{"compound": "Mg3TiRh4", "space_group": "R-3m", "method": "DFT (r2SCAN)", "⟨q_Bader⟩(Mg) [e]": 1.58, "⟨q_Bader⟩(Ti) [e]": 1.52, "⟨q_Bader⟩(Rh) [e]": -1.57}
{"compound": "Mn3Cr2Nb(PO4)6", "space_group": "P1", "method": "r2SCAN+U", "⟨q_Bader⟩(Mn) [e]": 1.74, "⟨q_Bader⟩(Cr) [e]": 2.00, "⟨q_Bader⟩(Nb) [e]": 2.94, "⟨q_Bader⟩(P) [e]": 3.88, "⟨q_Bader⟩(O) [e]": -1.48}
{"compound": "MgRh6Ge3P", "space_group": "P-6m2", "method": "DFT (r2SCAN)", "⟨q_Bader⟩(Mg) [e]": 1.65, "⟨q_Bader⟩(Rh) [e]": -0.38, "⟨q_Bader⟩(Ge) [e]": 0.22, "⟨q_Bader⟩(P) [e]": -0.04}
{"compound": "YUF6", "space_group": "Fm-3m", "method": "r2SCAN+U", "⟨q_Bader⟩(Y) [e]": 2.42, "⟨q_Bader⟩(U) [e]": 2.42, "⟨q_Bader⟩(F) [e]": -0.81}
{"compound": "xenon difluoride", "space_group": "I4/mmm", "method": "r2SCAN+rVV10", "⟨q_Bader⟩(Xe) [e]": 1.24, "⟨q_Bader⟩(F) [e]": -0.62}
{"compound": "Y(TeO3)Cl", "space_group": "Pnma", "method": "DFT (r2SCAN)", "⟨q_Bader⟩(Y) [e]": 2.30, "⟨q_Bader⟩(Te) [e]": 2.38, "⟨q_Bader⟩(Cl) [e]": -0.79, "⟨q_Bader⟩(O) [e]": -1.30}
{"compound": "TlIn2VCl6", "space_group": "P21/c", "method": "r2SCAN+U+rVV10", "⟨q_Bader⟩(Tl) [e]": 0.73, "⟨q_Bader⟩(In) [e]": 0.83, "⟨q_Bader⟩(V) [e]": 1.76, "⟨q_Bader⟩(Cl) [e]": -0.69}
{"compound": "Ta4Nb3Ru", "space_group": "P4/mmm", "method": "DFT (r2SCAN)", "⟨q_Bader⟩(Ta) [e]": 0.22, "⟨q_Bader⟩(Nb) [e]": 0.12, "⟨q_Bader⟩(Ru) [e]": -1.27}
{"compound": "K2Ga2O(BO3)2", "space_group": "P321", "method": "DFT (r2SCAN)", "⟨q_Bader⟩(K) [e]": 0.87, "⟨q_Bader⟩(Ga) [e]": 1.98, "⟨q_Bader⟩(B) [e]": 2.42, "⟨q_Bader⟩(O) [e]": -1.51}
{"compound": "La2WMoC3", "space_group": "Cm", "method": "DFT (r2SCAN)", "⟨q_Bader⟩(La) [e]": 1.44, "⟨q_Bader⟩(W) [e]": 1.09, "⟨q_Bader⟩(Mo) [e]": 0.94, "⟨q_Bader⟩(C) [e]": -1.64}
{"compound": "Li3CeSb2", "space_group": "P-3m1", "method": "DFT (r2SCAN)", "⟨q_Bader⟩(Li) [e]": 0.86, "⟨q_Bader⟩(Ce) [e]": 1.57, "⟨q_Bader⟩(Sb) [e]": -2.07}
{"compound": "antifluorite lithium selenide", "space_group": "Fm-3m", "method": "DFT (r2SCAN)", "⟨q_Bader⟩(Li) [e]": 0.88, "⟨q_Bader⟩(Se) [e]": -1.76}
{"compound": "K2Y2HfSe6", "space_group": "C2/m", "method": "r2SCAN+rVV10", "⟨q_Bader⟩(K) [e]": 0.81, "⟨q_Bader⟩(Y) [e]": 1.96, "⟨q_Bader⟩(Hf) [e]": 2.15, "⟨q_Bader⟩(Se) [e]": -1.28}
{"compound": "YRh2In2", "space_group": "P21/m", "method": "DFT (r2SCAN)", "⟨q_Bader⟩(Y) [e]": 1.74, "⟨q_Bader⟩(Rh) [e]": -1.11, "⟨q_Bader⟩(In) [e]": 0.24}
{"compound": "Sr5Pa3O12", "space_group": "P-62m", "method": "DFT (r2SCAN)", "⟨q_Bader⟩(Sr) [e]": 1.60, "⟨q_Bader⟩(Pa) [e]": 2.77, "⟨q_Bader⟩(O) [e]": -1.36}
{"compound": "La4Ag2ZnAl", "space_group": "R-3m", "method": "DFT (r2SCAN)", "⟨q_Bader⟩(La) [e]": 1.21, "⟨q_Bader⟩(Ag) [e]": -1.19, "⟨q_Bader⟩(Zn) [e]": -1.22, "⟨q_Bader⟩(Al) [e]": -1.24}